DFT results

Crystal  Symmetry  System  Method  Remark  Result
the reaction SiClI3* → SiClI2* + I* on Ni/Si-terminated NiSi(111)  -  -  r2SCAN+rVV10//rev-vdW-DF2  not checked against measurements  energy change of the surface reaction, each species adsorbed on its own -2.00 eV
GaN  P63mc  ordered alloy with Al on 1 of 4 Ga sites, wurtzite structure, neutral Ga3AlN4 cell of symmetry P3m1, Al fills whole (0001) planes, in shear on (10-10) along [-12-10], other stresses relaxed  r2SCAN  -  d(Al–N) of the most stretched bond at shear strain γ = 0% 1.915 Å; d(Al–N) of the most stretched bond at shear strain γ = 1.4% 1.918 Å; d(Al–N) of the most stretched bond at shear strain γ = 3.5% 1.924 Å; d(Al–N) of the most stretched bond at shear strain γ = 7% 1.933 Å; d(Al–N) of the most stretched bond at shear strain γ = 10.5% 1.942 Å; d(Al–N) of the most stretched bond at shear strain γ = 14% 1.952 Å
the gas-phase dissociation GaMe(SiMe3) → GaMe + SiMe3  -  -  r2SCAN-D4//ωB97X-D3(BJ)  not checked against measurements  ΔE_diss(0 K) 1.30 eV
a-InGaZnO4 at a low density of 5.24 g/cm³  -  O atom (bonded to 1 In and 1 Ga; to 2 In and 1 Ga without the defect; 1.59 Å from the defect) at interstitial H (charge -1; as a hydroxyl; nearest metals Zn at 2.4 Å, Zn at 2.4 Å, Ga at 2.6 Å, In at 2.9 Å and In at 3.5 Å)  HSE06 on r2SCAN geometries  such values missed their lab check; a learned potential made the glass; it may ionize in a larger cell; metals trap two of the electrons, and in HSE06 such forms are almost never as stable as charge +1  ¹⁷O quadrupole coupling C_Q (eQV_zz/h) 5.13 MHz
O interstitial in amorphous In-Ga-O (In:Ga = 3:1)  -  charge 0, as a peroxide ion, with O bonded to In at 2.16 Å, In at 2.25 Å, In at 2.45 Å, and O bonded to Ga at 2.01 Å, In at 2.10 Å  r2SCAN  a learned potential made the glass  oxygen–oxygen bond length 1.453 Å; largest harmonic vibrational wavenumber with only the defect atoms free to move 926 cm⁻¹; mean Bader charge on those oxygen atoms -0.70 e
gaseous Ti(SiHCl2)I3  -  -  ωB97X-D3(BJ)  -  μ 2.04 D
a shorted capacitor of polar (Pca21) Hf0.5Zr0.5O2 (001) between Mo(110) electrodes  -  8 cation planes thick, ordered alloy, bcc Mo strained to fit the film, abrupt single-domain model, polarization counted from cubic fluorite, with 1/2 O added and 1/2 H added for each outermost cation at its top interface, polarized toward the top interface  TASK on r2SCAN+rVV10 geometries  not checked against measurements  through-thickness electric field in the film (positive along P, negative against it) -0.7 MV/cm
Cl at O's lattice site in an m-HfO2(001) stack between Ti3AlC(001) electrodes  -  2.2 Å from the electrode's outer plane at interface 1, at a site bonded to 2 Hf + 1 Ti, 7.5×10¹³ per cm²  LAK  one site in one model; the defect moves or rebonds away from this site; another form of the defect shifts it differently; only its sign was checked against measurements  shift of the metal/oxide barrier for electrons (positive toward higher effective work function) -0.01 eV
amorphous 5:1:6 indium-gallium-zinc oxide  -  O atom (bonded to 4 In; 3.67 Å from the defect) at interstitial H (charge +1; as a hydroxyl; nearest metals Zn at 2.6 Å, Zn at 2.6 Å, In at 2.6 Å, Zn at 2.8 Å and Zn at 2.8 Å)  HSE06 on r2SCAN geometries  such values missed their lab check; a learned potential made the glass; includes a lasting rearrangement of the glass  ¹⁷O quadrupole coupling C_Q (eQV_zz/h) -2.46 MHz
the reaction MoI2* → MoI* + I* on Si-terminated tetragonal MoSi2(112)  -  -  harmonic transition-state theory on r2SCAN+rVV10//rev-vdW-DF2  the same calculation in rev-vdW-DF2 missed its lab check on barriers  log10 k_fwd (s⁻¹) at 200 °C 7.6; log10 k_fwd (s⁻¹) at 300 °C 8.4; log10 k_fwd (s⁻¹) at 400 °C 9.0; log₁₀(k_−1/s⁻¹), reverse step, per site with θ = 1 for each reacting adsorbate, T = 300 °C 10.3
perovskite compound BaTiO3  -  (001) film at -2% biaxial strain, space group P4mm, pseudocubic axes a ≤ b  PBEsol on r2SCAN+rVV10 geometries  not checked against measurements  site-averaged aa component of the O Born effective charge tensor -3.24 e; bb component of the Born effective charge tensor averaged over O sites -3.24 e; average Born effective charge of O along the c axis -2.69 e
P21/c-phase HfO2 with 12.5% of cation sites Al, 6.25% of cation sites Ce and 3.12% of O sites vacant to compensate charge  -  stress-free, one quasi-random Hf26Al4Ce2O62 cell  HSE06  not checked against measurements  ε_∞ (mean) 4.20
isolated slab with 6 metal-atom layers built from bulk P42/nmc HfO2 in the (101) orientation  -  indexed on a 3.6 × 3.6 × 5.2 Å cell, bare, doped with 2 Sc for Hf and 1 O vacancy per 45 Å² cell, dopants in the second cation layer  r2SCAN on r2SCAN+rVV10 geometries  the same calculation in r2SCAN+rVV10 missed its lab check; the doped film is only metastable; includes the doped film's leaving its phase with the dopants in the middle  segregation energy from the film's middle (negative if favorable) 0.125 eV per Sc
TiI4 adsorbed on Ir(111), with a quarter layer of O in fcc hollows (2×2)  -  coverage 0.98 per nm², intact  r2SCAN+rVV10  not checked against measurements; at best metastable, as a reacted form is lower in r2SCAN+rVV10; a bond of the surface opens  adsorbate binding energy E_b (more negative = stronger binding) -4.35 eV
a-GaZnO (Ga:Zn = 1:2)  -  O atom (bonded to 2 Ga and 2 Zn at 1.85 to 2.08 Å), defect-free, quenched sample 1  HSE06 on r2SCAN geometries  such values missed their lab check; a learned potential made the glass  ¹⁷O quadrupole coupling C_Q (eQV_zz/h) -4.09 MHz
gaseous Cu(OMe)  -  name: methoxocopper  r2SCAN-D4//ωB97X-D3(BJ)  not checked against measurements  vertical IE 8.34 eV; adiabatic ionisation potential (AIP) 8.27 eV; VEA 1.20 eV; EA_ad 1.24 eV; anion vertical detachment energy 1.36 eV
the 180° domain wall on (10-10) in wurtzite AlN  -  the zigzag inversion boundary IDB*, at -2% biaxial strain across the polar axis  PBEsol  not checked against measurements  wall energy 277.8 mJ/m²; Peierls barrier of the domain wall per unit area 613.9 mJ/m²; polarisation difference between the two domains separated by the wall 287.4 μC/cm²
reaction Ti(N(CH3)2)4* → Ti(CH3NCH2)(N(CH3)2)3* + H* on Al-terminated γ-TiAl(110)  -  -  harmonic transition-state theory on RPBE//rev-vdW-DF2  DFT didn't follow the whole path; the reactant is unbound in this method, so this means little  log10 k_fwd (s⁻¹) at 200 °C -1.0; log10 k_fwd (s⁻¹) at 300 °C 1.5; log10 k_fwd (s⁻¹) at 400 °C 3.2
perovskite compound CaTiO3  -  (001) film at +2% biaxial strain, space group Pmn21, pseudocubic axes a ≤ b  PBEsol  not checked against measurements  a-axis length 3.880 Å; b-axis length 3.880 Å; unit cell parameter c 3.754 Å; unit-cell volume per formula unit (V/Z) 56.51 Å3; mean octahedron–anion–octahedron bond angle 153.7 degrees
V_O near the nitrided SiO2/polar-face 4H-SiC interface  -  5.4 Å into the amorphous SiO2 from interface 2, the C face, (000-1), of 4H-SiC against nitrided SiO2, at a site bonded to 2 Si  HSE06  one site in one model; a metastable level; a lower state of another sort isn't counted; this method missed its lab check; includes rebonding  Franck–Condon level for +1 → 0 above the valence band top of 4H-SiC 3.64 eV; structural relaxation energy after vertical charging, q = +1 to q = 0 3.18 eV; configuration coordinate displacement ΔQ for the +1/0 transition 7.9 amu^½ Å
amorphous Al2O3 slab with a surface OH density of 7.2 nm⁻² after a single ligand exchange between (NtBu)2(NMe2)2Mo and O-H* giving O-Mo(NtBu)2(NMe2)* and Me2NH  -  reaction Mo(NtBu)2(NMe2)* + H2 → MoH(NtBu)(NHtBu)(NMe2)*, 2.22 nm² cell, gas at 10 Pa  transition-state theory on rev-vdW-DF2//r2SCAN+rVV10  not checked against measurements; one patch of a glass that a learned potential made; the precursor's own reaction is doubtful; the slab has a lower form; with estimated vibrations  log10(k/s⁻¹) from the adsorbed state at 250 °C -4.2
Ir(CH2CHCH2)2* dissociation to Ir(CH2CHCH2)(CH2CCH2)* + H* on Si-terminated IrSi(011) (cell axes ordered b < a < c)  -  -  r2SCAN+rVV10//rev-vdW-DF2  the same calculation in rev-vdW-DF2 missed its lab check  reaction barrier measured from the adsorbed reactant 0.83 eV
gaseous Hf(MeCp)⁻  -  triplet, anion of: (methylcyclopentadienyl)hafnium  ωB97M-V//ωB97X-D3(BJ)  a ground state's spin is unsure; more diffuse functions might bind the anion more  triplet-to-singlet electronic energy change 0.11 eV
amorphous In-Ga-Zn oxide (In:Ga:Zn = 2:1:2)  -  28 Zn atoms, defect-free, quenched sample 1  LAK on r2SCAN geometries  such values missed their lab check; a learned potential made the glass  site-averaged absolute value of C_Q for ⁶⁷Zn (all Zn sites) 24.4 MHz; mean absolute value of C_Q (e²qQ/h) for ⁶⁷Zn in the 21 ZnO4 polyhedra 23.0 MHz; mean absolute value of C_Q (e²qQ/h) for ⁶⁷Zn in the 6 ZnO5 polyhedra 23.8 MHz